We ran B3LYP-D4/C-PCM on the first intermediate in the aqueous cleavage of the Ge-N bond of GeF3-NH2 (a cluster model of the oxidised surface of a nitride of Ge) by water (3 further explicit waters, in pure water, associative path; at this point: adduct) and found that its distance between the central Ge and the leaving N is 1.823 Å, its internuclear separation R(Ge–O) of the new bond is 1.976 Å and its angle θ between the newly formed bond and the bond to the leaving group (LG) is 90 deg.
When an O atom (neighbours Ga at 1.81 Å (which has 4 O), Zn at 1.90 Å (4 O), Zn at 1.92 Å (4 O)) in amorphous InGaZnO4 with a low mass density of 4.75 g cm⁻³ (quenched, defect-free, sample ID 5, 1 eV broadening applied, energy calibrant: measured ZnO peak) is calculated with r2SCAN with half a core hole (remark: not checked against measurements; a learned potential made the glass), the absolute height of the 1st of 3 peaks in the oxygen K-edge absorption spectrum is 1.55 Mb, the O K-edge XAS peak cross-section (peak 2 of 3) is 0.45 Mb and the O K-edge absorption cross section at the 3rd of 3 peaks is 0.53 Mb.
When a near-interface Ge vacancy in GeO2/Ge(001) (d = 3.5 Å into Ge from interface 1, 4 bonded Ge neighbours) is calculated with HSE06 (remark: one site in one model), the net spin magnetic moment in charge state +1 is 1 μ_B, the closest Ge–Ge distance across the vacancy at charge +1 is 2.94 Å and the maximum Hirshfeld spin moment on a single atom (Ge), charge state +1 is 0.46 μ_B.
When Zr on the Al site neighboring C on the N site in wurtzite AlN (lowest-energy configuration for each charge state) is calculated with DD-r2SCAN (remark: not checked against measurements), the minimum principal component of the elastic dipole tensor for q = 0 (positive = expansive) is 9.7 eV, the second-largest principal component of the elastic dipole tensor for charge state 0 (positive if the defect expands the lattice) is 20.0 eV and the highest principal component of the elastic dipole tensor, P_max (charge state 0, positive for expansion of the host) is 20.0 eV.
We ran HSE06 on interstitial Fe in ordered PbZr0.5Ti0.5O3 (R3m) and found that its closest iron–oxygen distance, charge state +5 is 1.78 Å, its closest iron–oxygen distance, charge state +4 is 1.79 Å, its closest iron–oxygen distance, charge state +3 is 1.82 Å, its closest iron–oxygen distance, charge state +2 is 1.97 Å, its closest iron–oxygen distance, charge state +1 is 2.05 Å and its closest iron–oxygen distance, charge state 0 is 1.94 Å.
We ran harmonic transition-state theory on optB88-vdW//rev-vdW-DF2 on the reaction Ni(CH2CHCH2)2* + H* → Ni(CH2CHCH2)* + CH3CHCH2* on Ni/Si-terminated NiSi(010) (axes b < a < c) (remark: the same calculation in rev-vdW-DF2 missed its lab check on barriers; a much lower path may exist; only an estimate, as no saddle converged) and found that its log10 of the forward rate constant in s⁻¹ at 200 °C, per site at unit coverages is -7.5, its log10 of the forward rate constant in s⁻¹ at 300 °C, per site at unit coverages is -3.7, its log10 of the forward rate constant in s⁻¹ at 400 °C, per site at unit coverages is -1.0 and its 300 °C reverse rate constant per site at unit coverages, log10(k/s⁻¹) is -14.6.
We ran r2SCAN on an O vacancy near the interface of amorphous SiO2 on β-Ga2O3(-201) (3.0 Å into the amorphous SiO2 from interface 1, at a site bonded to 2 Si, Fermi level at the VBM of β-Ga2O3, against O2 molecules) (remark: one site in one model; not checked against measurements) and found that its defect formation energy in charge state +1 is 4.74 eV and its defect formation energy in charge state 0 is 5.54 eV.
We ran rev-vdW-DF2//r2SCAN+rVV10 on the reaction O-H* + SiBr4 → O-SiBr3* + HBr (first ligand exchange) on hydroxylated monoclinic HfO2(-111) surface bearing 2.3 terminal OH and 2.3 bridging OH per nm² (1.31 nm² supercell) (remark: not checked against measurements; other bonds change too) and found that its final-state energy with the by-product desorbed, referenced to the isolated reactants is -0.80 eV and its gaseous product desorption energy is -0.08 eV.
When an O atom (bonded to 3 In and 1 Ga; 3.98 Å from the defect) at interstitial H (charge +1; as a hydroxyl; nearest metals Zn at 2.4 Å, Zn at 2.5 Å, Zn at 2.5 Å, In at 2.6 Å and In at 3.0 Å) in amorphous oxide with a metal composition of In:Ga:Zn = 2:1:2 is calculated with HSE06 on r2SCAN geometries (remark: such values missed their lab check; a learned potential made the glass; includes a lasting rearrangement of the glass), the C_Q(¹⁷O) is 3.12 MHz.
When an O atom (neighbours Ga at 1.81 Å (which has 4 O), Ga at 1.87 Å (4 O), Ga at 1.92 Å (5 O)) in amorphous Ga-Zn mixed oxide with a molar Ga-to-Zn ratio of 2:1 (quenched, defect-free, sample ID 7, 1 eV broadening applied, energy calibrant: measured ZnO peak) is calculated with r2SCAN with half a core hole (remark: not checked against measurements; a learned potential made the glass), the absolute height of the 1st of 4 peaks in the oxygen K-edge absorption spectrum is 1.05 Mb, the O K-edge XAS peak cross-section (peak 2 of 4) is 1.05 Mb, the O K-edge absorption cross section at the 3rd of 4 peaks is 0.76 Mb and the cross section at the 4th of 4 maxima in the O K-edge XANES is 0.76 Mb.
When the band of the Si-O stretch of OH bonded to Hf and Si (mixed with the torsion of OH bonded to Si; 2 modes per cell) at the reacting site before the step Hf-O-H* + HfCl4 → Hf-O-HfCl3* + HCl (earlier: HfCl4 binds at O-H and loses Cl as HCl, then H2O replaces the grafted group's Cl with OH, releasing HCl (three times)) on alpha-cristobalite SiO2 (101) surface carrying 4.9 × 10¹⁴ single silanols/cm² (cell area 1.6 nm²) is calculated with PBEsol (remark: not checked against measurements; rough, from few k-points), the in-plane IR intensity per cell (x + y) is 240 km/mol.
When oxygen vacancy (V_O) in the vicinity of the HfSiO4/Si(001) interface (7.1 Å into the amorphous HfSiO4 from interface 1, the upper (001) face of Si against HfSiO4, total charge +1, reaction: H in the O vacancy → the vacancy + H on a nearby anion) is calculated with r2SCAN + transition-state theory with a kT/h prefactor (remark: one path at one site in one model; not checked against measurements), the log10 of the ZPE-corrected forward rate constant in s⁻¹ at 125 °C is -18.1 and the log10 of the ZPE-corrected forward rate constant in s⁻¹ at 400 °C is -5.2.